Relaxed structures from a DFT study of C on P's site at the In core of the 30° Shockley partial in InP (F-43m)

They can include metastable forms and reference structures, such as a clean host or a free molecule. Learned potentials proposed many of the starting structures, and made any amorphous part.

The defect in the dipole's cell (CIn288P287, charge -1), relaxed in r2SCAN:
576
Lattice="22.3452 -20.4671 0.9988 21.172 20.4671 -0.9253 0 0 16.707" pbc="T T T"
P 13.005 9.789 -0.403
P 27.518 9.775 -0.255
In 15.433 10.631 -0.275
In 29.917 10.631 -0.34
P 15.463 13.198 -0.253
P 17.898 6.388 -0.223
P 25.152 6.375 -0.188
In 20.316 7.227 -0.188
In 27.557 7.222 -0.246
P 20.287 9.783 -0.207
In 22.7 10.628 -0.202
P 22.7 13.184 -0.166
In 17.889 14.044 -0.175
In 25.107 14.034 -0.201
P 22.823 2.969 -0.099
In 17.973 3.835 -0.149
In 25.227 3.821 -0.126
P 17.956 16.605 -0.082
P 25.129 16.589 -0.118
In 20.384 17.469 -0.06
In 15.86 0.441 0.04
In 22.955 0.416 0.041
P 13.522 -0.482 0.144
In 20.708 -2.982 0.177
In 28.011 -2.983 0.249
In 13.55 -3.035 0.295
P 30.526 -7.226 0.395
P 32.961 -3.741 0.372
In 11.179 -6.567 0.483
In 32.943 -6.331 0.49
P 11.227 -4.052 0.494
P 8.743 -7.293 0.619
In 6.348 -3.01 0.737
In 35.39 -2.945 0.814
P 6.388 -0.446 0.871
In 4.054 0.467 0.989
P 42.938 -0.438 1.1
P 35.633 -0.379 1.189
In 40.546 0.434 1.166
P 4.398 3.002 1.24
In 6.855 3.829 1.304
P 6.918 6.387 1.419
In 35.674 3.856 1.501
P 35.949 6.409 1.543
P 9.972 -0.639 1.64
In 33.561 1.013 1.579
In 9.359 7.202 1.619
P 11.892 2.92 1.72
C 33.576 3.161 1.651
In 31.173 7.279 1.712
P 31.139 9.823 1.735
In 11.794 10.666 1.667
In 14.304 3.822 1.849
P 14.245 6.381 1.767
P 28.777 6.393 1.834
P 16.653 9.788 1.824
In 26.315 10.627 1.84
In 28.821 3.835 1.888
P 21.529 6.378 1.908
In 16.669 7.228 1.855
In 23.939 7.224 1.897
P 23.907 9.78 1.884
In 19.074 10.631 1.88
P 19.092 13.191 1.914
P 26.307 13.182 1.874
In 21.508 14.043 1.932
P 19.192 2.977 1.961
P 26.433 2.971 1.971
In 21.603 3.823 1.977
P 21.565 16.602 2.022
In 23.977 17.467 1.997
P 24.197 -0.44 2.128
P 31.485 -0.352 2.101
In 12.244 0.41 2.147
In 19.353 0.428 2.141
In 26.595 0.421 2.104
In 21.927 -16.615 2.242
P 16.954 -0.427 2.189
P 19.514 -17.477 2.286
P 22.002 -14.057 2.33
In 24.421 -13.206 2.338
In 21.996 -6.394 2.341
P 21.937 -3.837 2.268
In 17.106 -2.98 2.301
In 24.35 -2.992 2.279
In 17.179 -13.212 2.385
P 17.195 -10.653 2.42
P 24.449 -10.644 2.371
In 19.603 -9.799 2.372
In 26.872 -9.797 2.418
P 19.585 -7.241 2.357
P 26.873 -7.23 2.389
In 14.756 -6.404 2.446
P 14.713 -3.849 2.408
P 29.278 -3.798 2.368
In 31.708 -2.918 2.421
In 29.297 -6.372 2.465
In 9.964 -3.103 2.479
P 31.725 -10.686 2.564
In 12.378 -9.814 2.563
P 12.36 -7.267 2.608
P 34.16 -7.22 2.604
In 7.537 -6.442 2.715
In 36.591 -6.392 2.818
P 7.561 -3.891 2.775
In 7.819 0.427 2.804
P 36.636 -3.818 2.898
In 39.086 -2.999 3.003
P 2.965 -0.44 3.098
P 39.28 -0.437 3.221
In 0.578 0.437 3.153
In 36.917 0.492 3.285
P 8.131 2.927 3.376
P 37.037 3.034 3.517
In 32.503 3.845 3.476
In 34.77 7.271 3.638
In 10.591 3.72 3.75
P 10.584 6.307 3.729
P 32.384 6.397 3.759
In 13.001 7.209 3.838
P 13.006 9.786 3.775
In 29.931 10.653 3.83
In 27.559 7.24 3.915
P 27.528 9.793 3.919
In 15.428 10.641 3.9
P 15.45 13.211 3.919
P 15.531 2.97 3.976
P 30.095 3.031 3.952
In 17.957 3.817 4.034
In 25.222 3.828 4.049
P 17.89 6.375 3.955
P 25.156 6.382 3.984
In 20.309 7.222 3.992
P 20.288 9.781 3.97
In 22.703 10.631 3.976
P 22.716 13.191 4.01
In 17.879 14.043 4
In 25.126 14.049 3.977
In 30.156 0.497 4.125
P 22.824 2.971 4.074
P 17.936 16.606 4.091
P 25.19 16.611 4.058
In 20.361 17.465 4.115
P 20.591 -0.437 4.215
P 27.799 -0.439 4.217
In 15.663 0.425 4.24
In 22.983 0.421 4.201
P 23.118 -17.473 4.328
In 25.543 -16.614 4.335
In 18.287 -16.608 4.364
P 25.623 -14.056 4.43
In 20.792 -13.203 4.422
P 23.214 -7.238 4.436
In 18.38 -6.395 4.448
P 18.323 -3.841 4.382
P 25.583 -3.836 4.385
In 20.724 -2.989 4.35
In 28.004 -2.99 4.429
P 13.224 -0.437 4.37
P 18.38 -14.053 4.464
In 28.05 -13.213 4.499
P 20.812 -10.645 4.458
P 28.087 -10.649 4.517
In 16.002 -9.802 4.519
In 23.228 -9.797 4.455
P 15.978 -7.251 4.516
In 25.634 -6.397 4.465
In 13.479 -2.986 4.475
P 13.602 -10.657 4.617
In 30.515 -9.804 4.631
P 30.526 -7.226 4.574
P 32.974 -3.752 4.57
In 11.116 -6.358 4.669
In 32.947 -6.345 4.67
P 11.061 -3.768 4.689
P 8.736 -7.263 4.795
In 6.435 -3.004 4.906
In 35.421 -2.996 5.004
P 6.732 -0.444 4.998
In 4.288 0.426 5.133
P 42.851 -0.439 5.273
In 40.463 0.441 5.335
P 35.7 -0.437 5.373
P 4.436 2.981 5.406
In 6.879 3.812 5.46
P 6.929 6.376 5.582
In 35.96 3.91 5.672
P 35.967 6.453 5.729
P 33.527 3.169 5.788
In 9.363 7.201 5.787
In 11.794 10.664 5.845
In 33.545 0.692 5.898
P 11.844 2.883 5.928
P 14.232 6.358 5.949
In 31.167 7.244 5.85
P 31.142 9.797 5.891
In 14.276 3.791 6.04
In 28.838 3.852 6.03
P 28.766 6.4 6
In 16.658 7.217 6.03
P 16.649 9.782 5.995
In 26.313 10.619 6.017
P 19.198 2.975 6.135
P 26.445 2.975 6.132
P 21.532 6.376 6.084
In 23.942 7.221 6.074
P 23.906 9.776 6.061
In 19.072 10.627 6.055
P 19.093 13.188 6.083
P 26.302 13.173 6.057
In 21.509 14.043 6.102
In 21.608 3.821 6.154
P 21.569 16.603 6.183
In 23.981 17.476 6.153
P 16.973 -0.437 6.286
P 24.169 -0.443 6.308
P 31.364 -0.438 6.263
In 19.368 0.425 6.277
In 26.556 0.425 6.279
P 19.479 -17.471 6.446
In 21.901 -16.615 6.414
P 21.99 -14.058 6.505
In 24.408 -13.203 6.515
P 24.44 -10.645 6.546
P 19.585 -7.236 6.542
In 21.996 -6.393 6.521
P 14.712 -3.86 6.534
P 21.933 -3.837 6.452
P 29.249 -3.827 6.55
In 17.104 -2.989 6.456
In 24.345 -2.994 6.457
In 17.201 -13.185 6.568
P 17.202 -10.633 6.607
In 19.611 -9.791 6.553
In 26.864 -9.805 6.598
P 26.86 -7.242 6.566
In 14.76 -6.414 6.602
In 29.284 -6.396 6.647
In 31.679 -2.986 6.62
In 12.103 0.399 6.567
P 31.726 -10.688 6.737
In 12.375 -9.827 6.696
P 12.361 -7.279 6.695
P 34.159 -7.224 6.786
In 7.532 -6.456 6.905
In 9.928 -3.1 6.917
In 36.59 -6.398 7.008
P 7.53 -3.91 6.997
P 36.636 -3.828 7.108
In 39.084 -3.003 7.189
P 2.987 -0.427 7.182
In 7.68 0.445 7.229
In 0.59 0.437 7.261
P 39.269 -0.442 7.418
In 36.893 0.464 7.545
P 8.085 2.964 7.578
P 9.931 -0.63 7.745
P 37.083 3.011 7.751
In 34.769 7.293 7.836
In 10.56 3.74 7.943
P 10.573 6.321 7.908
In 32.342 3.939 7.953
P 32.356 6.475 7.955
In 12.996 7.212 8.015
P 13.005 9.787 7.953
In 29.924 10.617 7.996
P 29.994 3.003 8.141
P 17.899 6.388 8.13
In 27.558 7.22 8.104
P 20.287 9.782 8.147
P 27.521 9.773 8.097
In 15.432 10.632 8.076
P 15.462 13.199 8.095
P 15.564 2.973 8.15
In 17.976 3.835 8.208
In 25.236 3.818 8.226
P 25.154 6.371 8.162
In 20.318 7.226 8.168
In 22.701 10.626 8.153
P 22.7 13.184 8.188
In 17.889 14.041 8.174
In 25.107 14.032 8.154
P 25.128 16.588 8.236
In 30.112 0.462 8.314
P 22.83 2.968 8.252
P 17.959 16.602 8.262
In 20.385 17.469 8.288
P 20.549 -0.431 8.399
P 27.749 -0.449 8.375
In 15.864 0.44 8.395
In 22.954 0.415 8.387
P 23.118 -17.475 8.486
In 25.547 -16.619 8.491
In 20.707 -2.984 8.527
P 13.525 -0.483 8.498
In 18.321 -16.612 8.566
P 18.386 -14.056 8.645
P 25.624 -14.061 8.595
In 20.796 -13.205 8.603
P 20.815 -10.648 8.637
In 23.229 -9.802 8.635
P 23.212 -7.244 8.614
In 18.366 -6.387 8.627
In 25.629 -6.403 8.644
P 18.3 -3.831 8.56
P 25.57 -3.846 8.562
In 13.551 -3.037 8.648
In 27.986 -2.995 8.611
In 28.055 -13.229 8.666
P 28.087 -10.662 8.692
In 15.988 -9.79 8.7
P 15.958 -7.235 8.697
P 13.577 -10.622 8.796
In 30.514 -9.813 8.809
P 30.524 -7.237 8.753
In 11.18 -6.569 8.836
P 11.228 -4.054 8.848
P 32.977 -3.759 8.756
In 32.946 -6.345 8.852
P 8.746 -7.305 8.966
In 6.348 -3.012 9.092
In 35.416 -2.927 9.196
P 6.387 -0.448 9.224
In 4.053 0.466 9.339
P 42.932 -0.437 9.434
In 40.537 0.43 9.492
P 35.588 -0.382 9.58
P 4.394 3.001 9.592
In 6.852 3.828 9.658
P 6.917 6.386 9.773
In 35.914 3.897 9.869
P 35.968 6.444 9.906
P 9.972 -0.64 9.992
P 33.508 3.138 10.039
In 9.358 7.199 9.973
In 11.793 10.663 10.025
P 11.892 2.92 10.074
P 14.245 6.38 10.121
In 31.151 7.285 10.065
P 31.138 9.828 10.084
In 14.304 3.821 10.204
P 28.769 6.386 10.189
In 16.669 7.228 10.207
P 16.653 9.789 10.175
P 23.911 9.776 10.238
In 19.074 10.631 10.233
In 26.32 10.623 10.195
P 26.309 13.178 10.227
P 19.201 2.977 10.316
P 26.438 2.968 10.327
In 21.616 3.82 10.335
In 28.831 3.832 10.269
P 21.535 6.375 10.263
In 23.947 7.219 10.254
P 19.09 13.192 10.266
In 21.506 14.044 10.285
In 23.975 17.467 10.349
P 31.263 -0.456 10.385
P 21.562 16.603 10.373
P 16.96 -0.426 10.544
P 24.174 -0.445 10.483
In 12.245 0.409 10.5
In 19.362 0.427 10.497
In 26.567 0.416 10.466
P 19.513 -17.481 10.636
In 21.925 -16.62 10.593
P 21.928 -3.839 10.622
In 24.339 -2.996 10.634
P 21.998 -14.063 10.682
In 17.201 -13.188 10.746
In 24.416 -13.215 10.691
P 24.441 -10.655 10.724
In 19.61 -9.792 10.727
P 26.853 -7.253 10.743
P 19.583 -7.237 10.711
In 21.994 -6.394 10.695
P 29.227 -3.846 10.725
In 17.108 -2.979 10.655
In 33.5 0.678 10.699
P 17.201 -10.636 10.776
In 26.863 -9.814 10.772
In 14.756 -6.403 10.8
In 29.274 -6.406 10.822
P 14.714 -3.848 10.762
In 9.963 -3.104 10.832
In 31.643 -2.962 10.772
P 31.725 -10.689 10.918
In 12.38 -9.817 10.919
P 12.361 -7.269 10.961
P 34.163 -7.225 10.965
In 7.542 -6.452 11.066
P 7.562 -3.898 11.128
In 36.595 -6.401 11.175
In 7.818 0.426 11.157
P 36.656 -3.837 11.26
In 39.103 -3.008 11.359
P 2.961 -0.439 11.445
In 0.573 0.437 11.495
P 39.355 -0.457 11.567
In 36.97 0.388 11.656
P 8.129 2.926 11.729
P 37.087 2.965 11.913
In 34.78 7.272 12.02
In 10.59 3.72 12.103
P 10.583 6.306 12.083
P 13.006 9.784 12.131
In 32.39 3.982 12.202
P 32.354 6.508 12.154
In 13 7.208 12.192
In 29.935 10.644 12.192
P 15.533 2.97 12.329
P 30.048 2.967 12.34
P 17.892 6.376 12.308
P 25.163 6.376 12.343
In 20.311 7.222 12.344
In 27.567 7.232 12.286
P 20.289 9.781 12.323
P 27.532 9.787 12.276
In 15.43 10.635 12.255
In 22.704 10.632 12.328
P 15.454 13.202 12.276
In 25.126 14.049 12.329
P 22.839 2.971 12.435
In 17.96 3.817 12.386
In 25.244 3.821 12.42
P 22.715 13.192 12.363
In 17.881 14.04 12.357
P 25.187 16.611 12.41
In 30.133 0.394 12.523
P 17.942 16.599 12.453
In 20.363 17.464 12.471
P 27.746 -0.453 12.582
P 20.597 -0.435 12.576
In 15.665 0.424 12.593
In 22.991 0.42 12.571
P 23.112 -17.474 12.683
In 18.308 -16.623 12.738
In 25.539 -16.616 12.689
P 18.324 -3.839 12.737
P 25.563 -3.849 12.74
In 20.725 -2.987 12.707
P 13.226 -0.437 12.724
P 18.385 -14.063 12.82
P 25.622 -14.058 12.784
In 20.794 -13.208 12.778
P 20.811 -10.648 12.813
In 23.226 -9.802 12.81
P 23.207 -7.244 12.791
In 18.382 -6.392 12.804
In 25.626 -6.406 12.82
In 13.48 -2.986 12.828
In 27.979 -2.999 12.787
In 28.05 -13.215 12.853
P 28.087 -10.65 12.871
In 16.005 -9.796 12.877
P 15.979 -7.246 12.871
P 30.531 -7.227 12.927
P 32.987 -3.731 12.908
P 13.606 -10.654 12.973
In 30.516 -9.803 12.986
In 11.116 -6.358 13.022
In 32.949 -6.319 13.02
P 11.061 -3.768 13.042
P 8.739 -7.269 13.15
In 6.434 -3.006 13.258
In 35.454 -2.97 13.358
P 6.727 -0.445 13.35
In 4.282 0.425 13.485
In 33.608 0.685 13.513
P 42.878 -0.443 13.63
In 40.496 0.437 13.695
P 35.846 -0.467 13.796
P 4.434 2.98 13.76
In 6.877 3.813 13.813
P 6.929 6.377 13.937
In 35.948 3.892 14.031
P 35.977 6.443 14.093
In 9.363 7.202 14.141
In 11.793 10.67 14.197
P 11.843 2.883 14.28
P 33.56 3.117 14.288
P 14.232 6.358 14.302
In 31.161 7.266 14.278
P 31.139 9.814 14.273
In 14.275 3.791 14.392
In 28.871 3.83 14.433
P 21.533 6.376 14.437
P 28.771 6.386 14.37
In 16.658 7.216 14.383
In 23.944 7.221 14.427
P 16.65 9.78 14.351
P 23.906 9.776 14.413
In 19.072 10.627 14.409
In 26.314 10.62 14.371
P 19.093 13.188 14.441
P 26.301 13.173 14.409
P 19.199 2.976 14.488
P 26.464 2.974 14.514
In 21.609 3.822 14.507
In 21.509 14.044 14.456
P 21.569 16.604 14.541
In 23.981 17.477 14.508
P 16.974 -0.436 14.642
P 31.497 -0.367 14.601
In 19.369 0.426 14.634
P 24.185 -0.439 14.682
In 26.58 0.423 14.667
P 19.485 -17.474 14.827
In 21.902 -16.615 14.778
P 21.935 -3.835 14.809
In 17.105 -2.987 14.812
In 24.347 -2.992 14.817
P 21.994 -14.058 14.861
In 17.203 -13.186 14.922
In 24.41 -13.202 14.87
P 24.443 -10.643 14.901
In 19.614 -9.79 14.908
P 19.587 -7.234 14.897
P 26.866 -7.237 14.918
In 21.998 -6.391 14.877
P 14.713 -3.857 14.889
P 29.261 -3.816 14.891
In 31.676 -2.902 14.927
In 12.1 0.398 14.919
P 17.206 -10.633 14.961
In 26.867 -9.8 14.951
P 12.361 -7.275 15.049
In 14.761 -6.411 14.958
In 29.289 -6.382 14.993
P 31.726 -10.686 15.093
In 12.376 -9.822 15.052
P 34.159 -7.217 15.136
In 7.532 -6.457 15.258
P 7.53 -3.91 15.349
In 9.927 -3.099 15.27
In 36.593 -6.404 15.364
P 36.647 -3.841 15.463
In 39.088 -2.997 15.548
P 2.989 -0.427 15.541
In 0.592 0.437 15.627
In 7.678 0.444 15.582
P 39.334 -0.445 15.791
In 36.973 0.486 15.879
P 8.085 2.964 15.93
P 9.929 -0.63 16.1
P 37.052 3.025 16.144
In 34.763 7.299 16.193
In 10.56 3.741 16.295
P 10.573 6.322 16.261
P 32.379 6.421 16.339
In 12.996 7.213 16.367
P 15.561 2.974 16.502
P 30.083 3.018 16.537
In 32.509 3.862 16.537
P 27.84 -0.432 16.749
In 30.223 0.475 16.659
P 23.123 -17.474 16.847
In 25.55 -16.617 16.847
P 20.55 -0.43 16.757
In 18.29 -16.613 16.937
P 25.626 -14.058 16.95
P 18.302 -3.831 16.915
P 25.591 -3.833 16.916
P 18.388 -14.057 16.999
In 20.796 -13.204 16.958
In 28.057 -13.224 17.02
P 28.089 -10.656 17.046
P 20.819 -10.645 16.991
In 23.233 -9.796 16.989
P 23.221 -7.237 16.968
In 18.367 -6.387 16.982
In 25.64 -6.392 16.996
P 13.579 -10.617 17.148
In 15.99 -9.79 17.054
P 15.96 -7.235 17.052
In 30.515 -9.805 17.162
